Q: What does AM05 give for BaCd2Sb in P4mm?
A: The ρ0λ within the basal plane is 26.96 10⁻¹⁶ Ω m² and the ρ0λ along c is 29.34 10⁻¹⁶ Ω m².

Task: estimate the PBEsol result for FrKI2 in R-3m.
Answer: C13 9.20 GPa, C33 15.39 GPa, C44 8.86 GPa, Poisson's ratio (Hill) 0.300, isotropic aggregate VP 2.023 km s⁻¹ and aggregate shear-wave velocity VS 1.081 km s⁻¹

Task: estimate the HSE06 result for MgZn5Se2Te4 in P3m1.
Answer: calculated band gap 1.73 eV

Q: What does HSE06 give for CaGeN in P4/nmm (remark: without LO-TO splitting)?
A: The highest Γ-point phonon frequency is 763 1/cm.

Task: estimate the LDA result for Mg2Rh6C in Fm-3m.
Answer: density of states within about 0.2 eV of the Fermi energy 0.675 states/eV per atom

Q: What does SevenNet-l3i5 (machine-learned potential) give for ordered LaCo2Si1.5Ge0.5 in Amm2?
A: The Hill shear modulus is 46.67 GPa, the Young's modulus (Voigt–Reuss–Hill average) is 123.7 GPa, the Γ-point frequency of the computational cell's topmost phonon branch is 344.7 1/cm, the mixing enthalpy with respect to I4/mmm LaCo2Ge2 and I4/mmm LaCo2Si2 is -0.742 meV atom⁻¹, the Poisson's ratio (Hill) is 0.326 and the isotropic aggregate VP is 5.158 km s⁻¹.

Q: What does r2SCAN give for ZrMoNiSi3 in Amm2?
A: The density of states within about 0.2 eV of the Fermi energy is 0.438 states/eV per atom.

Q: What does PET-OMat-S (machine-learned potential) give for ZrNb4 in C2/m (remark: without LO-TO splitting)?
A: The highest Γ-point phonon frequency is 175 1/cm.

Task: estimate the GAM result for CdInPSe in R3m.
Answer: effective mass of electrons 0.06 m_0

Q: What does HSE06 give for MgTa2O6 in P42/mnm (+0.8% uniaxial strain along [110])?
A: The average transverse strain is -0.102 %.

Q: What does r2SCAN give for ordered Hg0.5Mg0.5S0.25Te0.5Se0.25 in Amm2?
A: The crystal density is 5.632 g/cm3, the nearest-neighbor distance averaged over all atoms is 2.618 Å, the lattice constant a is 4.432 Å, the b lattice parameter is 8.880 Å, the c-axis length is 12.23 Å and the average distance from the Hg site to its 4 nearest neighbors is 2.738 Å.

Q: What does PBEsol give for Ti4Zr3VGe4 in I-42m?
A: The density of states within about 0.4 eV of the Fermi energy is 0.813 states/eV per atom and the Γ-point frequency of the computational cell's topmost phonon branch is 286.9 1/cm.

Task: estimate the Stillinger-Weber (force field) result for Cd5HgSSe5 in R3 (remark: without LO-TO splitting).
Answer: highest Γ-point phonon frequency 343 1/cm

Task: estimate the PET-OMAD-S (machine-learned potential) result for ordered W0.5Mo0.5Si0.5Ge1.5 in Amm2 (remark: without LO-TO splitting).
Answer: highest Γ-point phonon frequency 331 1/cm

Task: estimate the MACE-MPA-0 (machine-learned potential) result for CoPdNi2N in P4/mmm (remark: not the ground state).
Answer: C44 81.50 GPa, Γ-point frequency of the computational cell's topmost phonon branch 515.4 1/cm, Poisson's ratio (Hill) 0.328, isotropic aggregate VP 5.713 km s⁻¹, aggregate shear-wave velocity VS 2.888 km s⁻¹ and Debye temperature ΘD from the average sound velocity 436.6 K

Task: estimate the DD-RSH-CAM result for ordered In0.5Al0.5BN2 in Pm.
Answer: calculated minimum direct energy gap 3.916 eV

Q: What does vdW-DF give for CaAg5 in F-43m?
A: The formation energy per atom is -0.20 eV atom⁻¹.

Task: estimate the PET-MAD-S 1.6 (machine-learned potential) result for Ga2B3As3Sb2 in Imm2 (at 16 GPa).
Answer: lowest zone-center optical phonon frequency (negative if imaginary) 40.25 1/cm

Task: estimate the TASK result for GaPbO3 in P-31m.
Answer: hole eff. mass (directional harmonic avg.) 0.386 m_0

Task: estimate the PBEsol result for Ti3Cu3SiGe2 in P-62m.
Answer: C33 240.1 GPa, C44 119.5 GPa, Poisson's ratio (Hill) 0.252, isotropic aggregate VP 6.396 km s⁻¹, aggregate shear-wave velocity VS 3.683 km s⁻¹ and Debye temperature ΘD from the average sound velocity 507.2 K

Q: What does PBEsol give for ordered Sn0.25Ge0.5Si0.25O2 in Cmmm?
A: The V/N is 9.7 Å^3/atom.

Task: estimate the DD-r²SCANH result for ordered Mg0.5Zn0.25Cd0.25S in I-4.
Answer: calculated band gap 4.35 eV

Task: estimate the mBEEF result for HfSnSe2Te2 in C2/m (+1% biaxial strain in the (100) plane).
Answer: density of states within about 0.2 eV of the Fermi energy 0.407 states/eV per atom

Q: What does r2SCAN give for NiNb in P21/m (on the lattice of NiHf) (remark: without LO-TO splitting)?
A: The highest Γ-point phonon frequency is 226 1/cm.